Formula & Space group & Case & Method & Remark & Result \\
\hline
TaSnSSe3 & - & bismuth at the selenium position (Bi_Se) (next to 1 Sn and 2 Ta) in a sheet, 16.7% Bi doping & vdW-DF3-opt1 & doubtful & work function 5.12 eV \\
Ca3MgO4 & P4/mmm & neutral calcium vacancy (V_Ca) (site 2 of 2), relative to the pure elements, supercell of 32 atoms & DFT (r2SCAN) & - & formation energy 9.24 eV \\
TiO2-B & - & bismuth at the titanium position (Bi_Ti) (5-fold site), 1/12 substitution & hybrid DFT (HSE06) & - & energy of substitution 8.72 eV \\
BaScCuSe3(010) surface & P21/m & 4.0 Å thick film & AM05 & - & electron affinity 2.79 eV \\
Y6SiAs2Se3 & C2/m & neutral arsenic vacancy (V_As), 36 atoms/cell & HISS & - & DOS within ~0.4 eV of EF 0.269 states/eV per atom \\
Sr2Pd5Au5 & Pmmm & indium at the gold position (In_Au) (12-fold site), 1/10 substitution & r2SCAN+SOC & - & DOS within ~0.4 eV of EF 0.374 states/eV per atom \\
TiNi4Cu3 & I4/mmm & (100) surface, 5.5 Å film & DFT (PBEsol) & - & work function 4.72 eV \\
ordered CdS0.2Te0.8 & Cm & - & hybrid DFT (HSE06) & - & ΔHf -0.62 eV/atom \\
Hf5TiN5 & C2/m & (100) surface, 9.4 Å film & PET-OMAD-S (machine-learned potential) & - & E_surf 2.88 J/m² \\
K4HClBr2 & P2/m & neutral bromine vacancy (V_Br) (site 2 of 2), 32 atoms/cell & r2SCAN+D3(BJ) & - & M_tot per cell 1 μB; maximum site-projected spin moment 0.018 μB \\
Mg5CdS6 & - & (010) film, approximately 11 Å thick, {110} in cubic notation & DFT (PBEsol) & - & VBM depth below vacuum 4.97 eV \\
RuIrCo4(010) surface & Amm2 & 3.9 Å thick film & DFT (r2SCAN) & doubtful: it includes the strain energy of another functional's geometry & E_surf 2.69 J/m² \\
ordered Hf0.5Zr1.5TaN3 & Cm & chlorine at the nitrogen position (Cl_N) (next to 2 Hf, 2 Ta and 2 Zr), 1/18 substitution & hybrid DFT (HSE06) & doubtful: it includes the strain energy of another functional's geometry & energy of substitution 5.11 eV \\
Na4LiRuO4 & C2 & - & hybrid DFT (HSE06) & - & ρ 3.244 g/cm^3; average nearest-neighbor distance ⟨dNN⟩ 2.079 Å; unit cell dimension a 5.306 Å; unit-cell parameter b 10.01 Å; lattice constant c 5.363 Å; conventional unit-cell parameter β 108.4 degrees \\
TaMo6 & I4/mmm & - & hybrid DFT (HSE06) & - & theoretical band gap Eg 0.00 eV \\
ordered Cd0.2Zn0.8S0.4Te0.6 & R3m & - & DFT (r2SCAN) & - & effective mass of electrons 0.16 mₑ \\
Ir5RhAl6(010) surface & Cmmm & 12.7 Å thick film & SevenNet-0 (machine-learned potential) & - & E_surf 1.73 J/m² \\
ordered Li2CdSiSe0.5S2.5Te & P1 & - & DFT (LDA) & - & hole eff. mass (directional harmonic avg.) 0.920 mₑ \\
ScPd2Ga & Fm-3m & - & OFR2 & - & DOS within ~0.4 eV of EF 0.504 states/eV per atom \\
Cs4CaF5 & I4/m & neutral Ca interstitial, 30-atom cell & DFT (r2SCAN) & - & maximum host-atom displacement 2.918 Å \\
FeIr3 & Pm-3m & - & PBEsol+DMFT & - & largest paramagnetic-state d-shell local moment at long times 1.140 μB; maximum equal-time d-shell moment 2.169 μB \\
ordered CsRb2Au3Sb1.5As0.5 & Pm & - & r2SCAN0 & - & median of the optical transition energies 4.380 eV \\
Sr2HfPbO6 & P21/c & - & hybrid DFT (HSE06) & - & minimum interatomic distance 2.079 Å \\
AlBNP(11-20) surface & P3m1 & 4.7 Å thick film & TPSS & - & theoretical direct band gap 1.669 eV \\